DFT-PBEsol predicts that Mg<sub>2</sub>Ge<sub>3</sub>O<sub>8</sub>(100) surface (space group No. 12) (9.7 Å film) has a conduction band minimum below the vacuum level of 2.26 eV.
DFT-r2SCAN predicts that a nanosheet of Sb<sub>4</sub>S<sub>3</sub>SeTe<sub>2</sub> (remark: doubtful) has a conduction band minimum below the vacuum level of 4.42 eV.
DFT-PBE predicts that NbNO(110) surface (space group No. 109) (7.0 Å film) has a conduction band minimum below the vacuum level of 4.48 eV.
DFT-PBEsol gives NaLi<sub>2</sub>Sc<sub>3</sub>N<sub>3</sub>Cl<sub>3</sub>(010) surface (space group No. 8) (15.0 Å film) a conduction band minimum below the vacuum level of 2.10 eV.
PBE+D4 gives a sheet of Ga2TeSe (space group P3m1) (4 layers) a conduction band minimum below the vacuum level of 4.06 eV.
HSE06@PBE gives cubic indium monophosphide(110) surface (space group No. 216) (6.3 Å film) a conduction band minimum below the vacuum level of 4.34 eV. Experimentally, it has an electron affinity of 4.38 eV (single crystal, (110) face, photoelectric threshold minus gap).
optB88-vdW predicts that a nanosheet of AgPb<sub>4</sub>O<sub>4</sub>Cl (space group No. 85) (1 layer) has a conduction band minimum below the vacuum level of 2.75 eV.
DFT-PBEsol gives the (0001) surface of alpha-quartz SiO2 (space group P3221) (9.1 Å film) a conduction band minimum below the vacuum level of 4.67 eV. When SiO2 (phase not stated) is measured, the electron affinity is 0.9 eV.
LAK predicts that YSc<sub>4</sub>N<sub>5</sub>(110) surface (space group No. 87) (10.2 Å film) has a conduction band minimum below the vacuum level of 3.11 eV.
DFT-PBE predicts that CdHgSeTe(11-20) surface (space group No. 156) (4.5 Å film) has a conduction band minimum below the vacuum level of 3.40 eV.
PBE+D3(BJ) gives a sheet of Sb2S3 (space group Pnma) (1 layer) a conduction band minimum below the vacuum level of 4.20 eV.
r2SCAN+rVV10 gives a sheet of BN (space group P-6m2) (2 layers) (remark: doubtful) a conduction band minimum below the vacuum level of 1.05 eV. In experiments on BN (cubic, F-43m), the electron affinity is -0.3 eV.
AM05 predicts that R8 elemental silicon(11-20) surface (7.1 Å film, hydrogen-capped) has a conduction band minimum below the vacuum level of 3.40 eV.
DFT-PBEsol predicts that MnHgSSe(11-20) surface (space group No. 156) (4.1 Å film) has a conduction band minimum below the vacuum level of 4.42 eV.
DFT-PBE predicts that a thin (001)-oriented layer of yttrium(III) nitride (YN) (about 12 Å thick) has a conduction band minimum below the vacuum level of 3.01 eV.
DFT-PBE gives the (110) surface of LaSO (space group Cmce) (10.7 Å film) a conduction band minimum below the vacuum level of 1.71 eV.
AM05 gives ordered In<sub>0.6</sub>Al<sub>0.4</sub>P(11-20) surface (space group No. 160) (4.1 Å film) a conduction band minimum below the vacuum level of 3.50 eV.
HSE06@PBE predicts that 2H-germanium carbide(10-10) surface (8.4 Å film, hydrogen-capped) has a conduction band minimum below the vacuum level of 1.33 eV.
DFT-r2SCAN predicts that PbSnSe<sub>2</sub>(11-20) surface (space group No. 166) (17.3 Å film) has a conduction band minimum below the vacuum level of 3.73 eV.
DFT-PBEsol gives the (111) surface of C (space group Fd-3m) (10.3 Å film, hydrogen-capped) a conduction band minimum below the vacuum level of 0.78 eV.
DFT-PBEsol gives AlBNSb(11-20) surface (space group No. 156) (3.4 Å film) a conduction band minimum below the vacuum level of 3.19 eV.
DFT-r2SCAN predicts that CaMgS<sub>2</sub>(10-10) surface (space group No. 166) (6.7 Å film) has a conduction band minimum below the vacuum level of 3.00 eV.
DFT-PBE predicts that the (11-20) surface of GaAlNP (space group P3m1) (8.9 Å film) has a conduction band minimum below the vacuum level of 4.58 eV.
optB88-vdW gives a sheet of In2SeS (space group R3m) (1 layer) (remark: doubtful) a conduction band minimum below the vacuum level of 4.97 eV.